Calculated properties

Q: What does mBJ give for Na2TaNbO6 in P4/m?
A: The calculated VBM–CBM gap is 2.9 eV.

Q: What does DFT-HSE06 give for a 2D sheet of CaMg2Cl6 in C2/m (1 ML)?
A: The calculated VBM–CBM gap is 7.1 eV.